DFT results

Task: estimate the RPBE//r2SCAN+rVV10 result for the reaction HfCl4 → HfCl3* + Cl* on clean (10-10) surface of ruthenium (0.92 nm² cell) (remark: not checked against measurements; its electronic state is in doubt; r2SCAN+rVV10's magnetism here may be an artefact).
Answer: energy change of reaction from isolated reactants to adsorbed products -1.87 eV

Q: What does RPBE give for an ordered alloy with germanium at a site fraction x = 1/2 on the silicon sublattice of Si (space group Fd-3m, #227) (neutral SiGe cell of symmetry F-43m, in shear on (111) along [11-2], other stresses relaxed) (remark: not checked against measurements; earlier instabilities weren't tested)?
A: The theoretical strength in shear τ_th (first local maximum of the Cauchy stress) is 6.55 GPa, the engineering shear strain γ at the ideal shear strength is 29.9 % and the solute-induced relative change in the ideal shear strength (ISS) of the host is -16.0 %.

Task: estimate the r2SCAN+rVV10 result for HF/InP(110) (6.1 molecules nm⁻² adsorbed on the clean surface) (1.47 nm² cell).
Answer: initial mean Bader charge of surface In later bonded to 2 added F 0.87 e, final-state mean Bader charge of surface indium bonded to 2 added F 1.40 e, avg. In-P back bond length, surface before modification, intact bonds, surface In with 2 added F 2.512 Å and mean In–P back-bond length after modification, intact back bonds of surface In bonded to 2 added F 2.581 Å

Q: What does rev-vdW-DF2//r2SCAN+rVV10 give for the reaction HfCp(NMe2)3 → C11H22HfN3* + H* (by C-H scission; HfCp(NMe2)3 = (cyclopentadienyl)tris(dimethylamido)hafnium) at a full inhibitor layer of 1,3-dimethylimidazol-2-ylidene (bound by IMe → C5H7N2* + ½ H2; 3.4 per nm²) on clean (111) surface of copper (1.48 nm² cell) (remark: not checked against measurements; the inhibitors move aside, over an unknown barrier)?
A: The saddle-point energy relative to the isolated reactants is 1.29 eV, the barrier height measured from the adsorbed state is 1.99 eV and the shift of the transition-state energy by the inhibitor, inhibited less uninhibited surface, each at its best site is 1.63 eV.

Task: estimate the r2SCAN+rVV10//rev-vdW-DF2 result for the reaction Mo(N(CH3)2)2N* + H* → Mo(N(CH3)2)N* + HN(CH3)2* on Mo/N-terminated β-Mo2N(001) (remark: the same calculation in rev-vdW-DF2 missed its lab check; the saddle is only one stage's, and another may be higher; DFT didn't follow the whole path).
Answer: E_TS − E_IS, with the reactants adsorbed separately as the initial state 1.64 eV

Q: What does r2SCAN + T-matrix and Boltzmann transport give for Sn replacing Al (Sn_Al) in sapphire (Al2O3) (charge -1, no free-carrier scattering, 1e20 defects/cm³) (remark: this method missed its lab check on dopants that give free carriers; the defect's scattering is probably a little low; may not be converged in the phonon mesh)?
A: The 300 K lattice thermal conductivity k_⊥c is 26.2 W m⁻¹ K⁻¹ and the lattice thermal conductivity along the c axis at room temperature is 27.0 W m⁻¹ K⁻¹.

Q: What does transition-state theory on HSE06-D3(BJ)//r2SCAN+rVV10 give for the reaction N-H* + Ru(EtCp)(dmpd) → N-Ru(dmpd)* + EtCpH (Ru(EtCp)(dmpd) = (2,4-dimethylpentadienyl)(ethylcyclopentadienyl)ruthenium) on NH2/NH3-terminated AlN(0001), with NH2 on 3/4 and NH3 on 1/4 of the topmost Al atoms (1.00 nm² cell, gas at 10 Pa) (remark: r2SCAN+rVV10 missed its lab check on sticking probabilities; crowded by its periodic images; the polar slab has an unscreened field; with estimated vibrations)?
A: The log k (base 10, k in s⁻¹) for the surface reaction from the adsorbed state at 250 °C is -22.9.

Task: estimate the HSE06-D3(BJ)//r2SCAN+rVV10 result for the reaction [C4H9S]* + MoCl5 → Cl* + [C4H9S]MoCl4 at a full inhibitor layer of butanethiol (bound by BuSH → C4H9S* + H*; 0.7 per nm²) on SiO2 (amorphous, dried, strained exposed Si, 1.4 free OH/nm²) (1.45 nm² cell) (remark: not checked against measurements; one patch of a glass that a learned potential made; the slab has a lower form).
Answer: energy change of reaction from isolated reactants to adsorbed products -1.11 eV and net reaction energy with reactants and products at infinite separation -0.31 eV

Q: What does CCSD(T)//ωB97X-D3(BJ) give for the gas-phase dissociative ionization e⁻ + SnCl(NH2)3 → SnCl(NH2)2 + NH2⁺ + 2 e⁻ (remark: not checked against measurements)?
A: The minimum energy thermochemically required for the reaction at 0 K is 14.29 eV.

Task: estimate the HSE06 (relaxed in HSE06) result for N occupying the oxygen site in a-InGaZnO4 cooled from the melt at 270 K/ps (Fermi level at the conduction band minimum, against ½N2 and ½O2) (remark: a learned potential made the glass; not checked against measurements, and a related check on crystals missed).
Answer: σ(E_f) over sites, q = +1 0.46 eV, σ(E_f) over sites, q = 0 0.20 eV and σ(E_f) over sites, q = -1 0.33 eV

Task: estimate the rev-vdW-DF2 result for the (101) surface of ZrAl3 (space group I4/mmm) (outer planes as cut: Zr/Al/Zr/Al at depths of 0.0/0.5/0.9/1.4 Å, axes: 4.0 × 4.0 × 17.3 Å) (remark: not checked against measurements).
Answer: surface energy γ (at mid-range chemical potentials) 2.35 J/m^2, surface energy γ (Al-poor limit) 2.15 J/m^2 and surface energy γ (Al-rich limit) 2.56 J/m^2

Q: What does TASK on r2SCAN geometries give for SnO2 (space group P42/mnm) with 1.04% of the O atoms replaced by F (5.7×10²⁰ cm⁻³) (periodic array of neutral dopants, at the undoped r2SCAN lattice, no spin-orbit coupling) (remark: not checked against measurements)?
A: The Fermi level relative to the conduction band minimum in the rigid-band model of the undoped host with the same number of electrons is 0.827 eV and the density of states at E_F with the host bands unperturbed and E_F shifted to give the same electron concentration is 1.2e+21 per eV per cm³.